Computed values

formula  system  functional  remark  log K at 25 °C
reaction [Si(OH)<sub>4</sub>] + C<sub>3</sub>H<sub>6</sub>O<sub>3</sub> ⇌ [Si(C<sub>3</sub>H<sub>5</sub>O<sub>3</sub>)(OH)<sub>3</sub>] + H<sub>2</sub>O in aqueous solution  ligand, in any protonation state: L-lactate  ωB97M-V/SMD//B3LYP-D4 with 12 explicit outer waters plus a DLPNO-CCSD(T) correction found without them  not checked against measurements, and ωB97M-V/SMD's mean absolute error on binding constants is 1.8 log units  -2.7
the aqueous equilibrium [Ge(HO2)2(OH)4]²⁻ + H2O2 ⇌ [Ge(HO2)3(OH)3]²⁻ + H2O  ligand, in any protonation state: peroxide  DLPNO-CCSD(T)/CBS//B3LYP-D4 plus ωB97M-V/SMD solvation with no outer waters  not checked against measurements, and ωB97M-V/SMD's mean absolute error on binding constants is 8.1 log units  1.4
reaction [Ti(OH)<sub>4</sub>(H<sub>2</sub>O)<sub>2</sub>] + C<sub>8</sub>H<sub>6</sub>O<sub>4</sub> ⇌ [Ti(C<sub>8</sub>H<sub>5</sub>O<sub>4</sub>)(OH)<sub>3</sub>(H<sub>2</sub>O)<sub>2</sub>] + H<sub>2</sub>O in aqueous solution  ligand, in any protonation state: phthalate  LC-ωPBE-D3(BJ)/SMD//B3LYP-D4 with no outer waters  not checked against measurements, and ωB97M-V/SMD's mean absolute error on binding constants is 8.1 log units  6.2
aqueous equilibrium [TaO(OH)4(H2O)]⁻ + C6H6O2 ⇌ [TaO(C6H4O2)(OH)2(H2O)]⁻ + 2 H2O  ligand, in any protonation state: catecholate  DLPNO-CCSD(T)/CBS//B3LYP-D4 plus ωB97M-V/SMD solvation with no outer waters  not checked against measurements, and ωB97M-V/SMD's mean absolute error on binding constants is 8.1 log units  10.7